Computed values

rutile TiO₂, Y_Ti center, charge 0, spin 1/2, about C1 symmetry, nucleus: Ti with 6 O at 1.83 to 2.11 Å, 2.11 Å from the atom with the most spin | HSE | isotropic part of the ⁴⁷Ti hyperfine tensor: 3.07 MHz | ⁴⁷Ti anisotropic hyperfine coupling b (A∥ = a + 2b): -0.20 MHz | local spin population from Voronoi analysis: -0.019 electrons | l = 0 projected spin population in the atom's PAW sphere: -0.001 electrons | p-orbital spin population in the atom's PAW sphere: -0.003 electrons | d-projected spin magnetization within the atom's PAW sphere: -0.017 electrons
monoclinic HfO₂, Si_Hf–Ti_Hf complex, charge -1, spin 1/2, about C1 symmetry, nucleus: Ti with 7 O at 2.01 to 2.33 Å and 1 Si at 2.83 Å, part of the defect and with the most spin | HSE (remark: transition-metal guests' couplings missed their lab check; much of the isotropic part may be the PAW potential's error; the orbital term is left out, and may be large) | isotropic part of the ⁴⁷Ti hyperfine tensor: 45.2 MHz
AlN, Hf_Al–Ti_Al complex, charge -1, spin 3/2, about C1 symmetry, nucleus: Ti with 4 N at 2.07 to 2.18 Å, part of the defect and with the most spin | DD-PBE0 on HSE06 geometries (remark: transition-metal guests' couplings missed their lab check; the ground state is unsure; much of the isotropic part may be the PAW potential's error; the orbital term is left out, and may be large) | isotropic part of the ⁴⁷Ti hyperfine tensor: 4.06 MHz